One He atom in porous organosilicate glass (SiCOH) with two methyl groups to three Si (modelled as Si27C18O45H54) (at one cell's bottleneck, centred 2.55 Å from the nearest atom of the undisturbed glass, closest contact He to H 2.63 Å, at the transition state) was studied in r2SCAN+rVV10 (remark: the glass is a bond-switching model), where its guest harm. vib. freq. (highest, glass fixed) equals 100 cm-1.
The reaction Hf(NEtMe)4 → C12H31HfN4* + H* (by C-H scission; Hf(NEtMe)4 = tetrakis(ethylmethylamido)hafnium) on bare Ru(0001) surface (1.01 nm² periodic slab model) was studied in optB88-vdW//r2SCAN+rVV10 (remark: not checked against measurements), where its energy change of reaction from isolated reactants to adsorbed products equals -3.49 eV.
electron-impact dissociative attachment of NH2I gas forming NHI and H⁻ was studied in PBE0-D3(BJ)//ωB97X-D3(BJ) (remark: not checked against measurements), where its 0 K thermochemical threshold energy equals 3.30 eV.
NH2/β-Si3N4(0001) (clean surface) (0.67 intact molecules per nm²) was studied in ωB97M-V//r2SCAN+rVV10 (remark: not checked against measurements; the surface is metastable, as it has a lower form), where its ΔE_ads (negative means binding) equals -3.32 eV.